Simulation summary

| crystal | symmetry | functional | result |
|---|---|---|---|
| orthorhombic cesium sodium silver chloride (CsNa2AgCl4) | Cmcm, no. 63 | r²SCAN+rVV10 | quadrupole coupling size (Na) 1.16 MHz; highest NQR line (Na) 0.582 MHz; field gradient Vzz (Ag) -2.03 ×10²¹ V/m²; field gradient's asymmetry (Ag) 0.48 |
| Ca4RhZn | C2/c | r2SCAN | resistivity times mean free path along worst axis 35.2 ×10⁻¹⁶ Ω m² |
| monoclinic Co3GeSb5 | P2/m, no. 10 | r2SCAN | mean Bader charge (Co) -0.15 e; mean Bader charge (Ge) 0.04 e; mean Bader charge (Sb) 0.08 e |
| monoclinic Ca2LaNi4Al2 intermetallic | C2/m, no. 12 | r2SCAN | absorption of a small sphere in water (400 to 700 nm) 21 μm²/μm³; absorption of a small sphere in water (700 to 1350 nm) 6.0 μm²/μm³ |
| Au3InSb2 | I4/mmm | r2SCAN | electrons per atom (filled shells, Sb 5s) 1.8; band centre from the Fermi level (filled shells, Sb 5s) -9.24 eV; electrons per atom (filled shells, Sb 5p) 3.4; band centre from the Fermi level (filled shells, Sb 5p) -3.34 eV |
| monoclinic La5Rh intermetallic | C2/m, no. 12 | r2SCAN | formation energy -0.26 eV/atom |
| tetragonal ordered Mg0.8Zn0.2Rh | P4/mmm, no. 123 | r2SCAN | interband ε2 (0.5 eV) 51; interband ε2 (0.75 eV) 21; interband ε2 (1 eV) 12; interband ε2 (1.25 eV) 10; interband ε2 (1.5 eV) 9.2; interband ε2 (2 eV) 9.5 |
| orthorhombic ZnIn8Bi2 intermetallic | Immm, no. 71 | r2SCAN | mean Bader charge (Zn) -0.08 e; mean Bader charge (In) 0.10 e; mean Bader charge (Bi) -0.36 e |